Pt2Si in I4/mmm, free-standing 1.65 nm thick (101) film, 15 atomic layers, both faces Pt-terminated and cut 0.82 Å above the next Si layer, 300 K, current along [010] / r²SCAN (remark: not checked against measurements) / ballistic conductance per width: 9.89 G₀/nm / ballistic conductance per cross-sectional area: 0.466 ×10¹⁵ S/m² / ratio to the bulk's ballistic conductance per area: 0.937 / ratio to the bulk's conductivity (at the same constant relaxation time): 0.727
iridium in Fm3̄m, cubic, isolated 5.12 nm thick (111) slab, conduction along [101̄] at 300 K, 23 atomic planes thick / RPBE on rescaled r2SCAN geometries (remark: not checked against measurements) / ballistic conductance per width: 114 G₀/nm / ballistic conductance per cross-sectional area: 1.71 ×10¹⁵ S/m² / ratio to the bulk's ballistic conductance per area: 0.858 / ratio to the bulk's conductivity (at the same constant relaxation time): 0.747
TaSi2 in P6222, free-standing 0.87 nm thick (0001) film, 4 atomic layers, 300 K, current along [10-10] / PBEsol on rescaled r2SCAN geometries (remark: not checked against measurements) / ballistic conductance per width: 6.20 G₀/nm / ballistic conductance per cross-sectional area: 0.551 ×10¹⁵ S/m² / ratio to the bulk's ballistic conductance per area: 1.53 / ratio to the bulk's conductivity (at the same constant relaxation time): 1.25
nickel in Fm3̄m, cubic, isolated 0.2 nm thick (111) slab, 1 atom thick, at 300 K, current in the [12̄1] direction / GGA-PBEsol (remark: not checked against measurements) / ballistic conductance per width (Fermi level shifted by -0.2 eV): 7.57 G₀/nm / ballistic conductance per width (Fermi level shifted by -0.1 eV): 6.94 G₀/nm / ballistic conductance per width (Fermi level shifted by +0.1 eV): 6.66 G₀/nm / ballistic conductance per width (Fermi level shifted by +0.2 eV): 5.92 G₀/nm